Simulation summary

Crystal; Symmetry; System; Functional; Remark; Result
the Σ51 (772)[1-10] symmetric tilt grain boundary in bcc W; -; -; r2SCAN + Landauer transport; "this method missed its lab check; may not be converged"; "RA 1.69 fΩ m²; mean electron reflectance 58.0 %; areal Landauer conductance 0.3431 ×10¹⁵ S/m²"
O2 on P's site in free-standing monolayer phosphorene; -; -; r2SCAN+rVV10 + SOC; such values missed their lab check; "trap level Et − Ev (+/0) -0.31 eV; trap depth Ec − Et (+/0) 1.34 eV; ε(+1/0) vs. vacuum -5.51 eV; trap level Et − Ev (0/-) 0.97 eV; trap depth Ec − Et (0/-) 0.06 eV; ε(0/-1) vs. vacuum -4.23 eV"
diamond-cubic Ge; -; monovacancy next to interstitial oxygen (Vac_Ge–O_i), at the measured lattice, charge -1, spin 1/2, about Cs symmetry, nucleus: Ge with 4 Ge at 2.45 to 2.49 Å, 4.3 Å from the atom with the most spin; HSE06; "probably depends on the cell's size; sensitive to the k-mesh; the isotropic part lacks core polarization"; "⁷³Ge isotropic HF parameter a -17.9 MHz; ⁷³Ge dipolar hyperfine constant T (A∥ = a_iso + 2T) -1.68 MHz"
the reaction Ir(acac)2* + O* → Ir(CH3C(O)CC(CH3)O)(acac)* + OH* on Ir(211); -; acac: acetylacetonate; rev-vdW-DF2; "this method missed its lab check; the barrier may be too low, as DFT didn't follow the whole path; the barrier may be far too high, as the path may not begin at the reactant's lowest pose"; ETS − EIS, with the reactants adsorbed separately as the initial state 2.31 eV
gas-phase reaction AlBr3(NH2Me) → AlBr3 + MeNH2; -; -; a collision-limit estimate on r2SCAN-D4//PBE0-D3(BJ); not checked against measurements; "common logarithm of an upper bound on the high-pressure-limit rate constant in s⁻¹ at 200 °C -0.4; common logarithm of an upper bound on the high-pressure-limit rate constant in s⁻¹ at 300 °C 2.9; common logarithm of an upper bound on the high-pressure-limit rate constant in s⁻¹ at 400 °C 5.1"
unpassivated silicon (100) in the p(2×2) tilted-dimer structure; -; "surface Si atom (bonded to 3 Si, and to I of the adsorbate; 0.3 Å below the adsorbate-free surface's top heavy atom) beside reacted HI (split into I (on Si) and H (on Si)), 0.85 nm⁻² coverage"; HSE06 ΔSCF on r2SCAN+rVV10 geometries; "its lab check passed, but had no case like this; other products may be lower"; "Si 2p3/2 core-electron binding energy (CEBE) from the adsorbate-free substrate's vacuum level on a scale anchored to one measured line 104.89 eV; Si 2p3/2 core-level shift with respect to the substrate line 0.60 eV"
CuTe2; Pa-3; r2SCAN structure; r2SCAN + SOC; -; vF (Fermi-surface average) 4.09 ×10⁵ m/s
tungsten cobalt boride (W2CoB2); #71; (101) single crystal, in-plane transport perpendicular to [11-1], fully diffuse surface scattering (p = 0); r2SCAN + a Boltzmann size-effect model; "not checked against measurements; its bulk resistivity comes from a calculation that missed its lab check"; "295 K resistivity of a square nanowire, 5 nm × 5 nm cross-section 35.3 μΩ·cm; 295 K resistivity of a square nanowire, 10 nm × 10 nm cross-section 25.2 μΩ·cm; 295 K resistivity of a square nanowire, 20 nm × 20 nm cross-section 20.4 μΩ·cm"
H atom in an interstitial position near the boundary between monoclinic HfO2(001) and amorphous SiO2; -; within monoclinic HfO2 at a distance of 4.7 Å from interface 1, attached to 1 O and 3 Hf in charge states +1 and -1, respectively; TASK; "one site in one model; a metastable level in HSE06; the H stays a proton, with its electrons on the stack's own atoms; the same calculation in HSE06 missed its lab check"; "Et − EV (+1/0, m-HfO2) 5.08 eV; Et − EV (0/-1, m-HfO2) 2.03 eV"
zinc telluride (ZnTe); #216; interstitial hydrogen (H_i), most stable geometry for each charge state; HSE06; not checked against measurements; "relaxation volume (charge state -1, electron reservoir at the VBM) 4.6 Å^3; relaxation volume at charge -1, Fermi level at the bottom of the conduction band -12.9 Å^3; minimum dE_f/dε over defect orientations for biaxial tensile strain in the (001) plane, q = -1, EF at the VBM -16 meV/%; max. slope of formation energy vs. (001) biaxial tensile strain across orientational variants of the defect, q = -1, EF = VBM -5 meV/%; strain derivative of the defect formation energy for uniaxial stress along [110] (tensile strain positive), charge state -1, EF at the VBM, minimum over defect orientations -10 meV/%; formation energy change per unit tensile strain under [110] uniaxial stress, highest value over orientations, q = -1, EF at the valence band maximum 5 meV/%"
aqueous oxidation of the Si-Si bond of Si(OH)-Si at a corner of a ten-atom cage cut from silicon and capped with H, as on a (111) face (a cluster model of silicon) by peracetic acid; -; reactants plus 3 explicit H2O, etchant conc. 1 M, multistep oxidative route; PBE0-D3(BJ)/SMD//B3LYP-D4; this method missed its lab check; "largest free energy barrier at 25 °C measured from the reactants or any preceding minimum 81.4 kJ/mol; log10(k_Eyring/s⁻¹) per bond at 25 °C with 1 mol/L etchant -1.5"
titanium silicide (TiSi2); #70; tungsten substituting for silicon (W_Si), a < b < c; GGA-PBEsol; not checked against measurements; "defect formation energy relative to the lowest-energy W site at the Ti-rich limit where a native defect becomes spontaneous 0.57 eV; defect formation energy relative to the lowest-energy W site at the Si-rich limit where a native defect becomes spontaneous 5.86 eV; relative formation energy of W (most stable site = 0) at chemical potentials midway between the two limits 3.21 eV"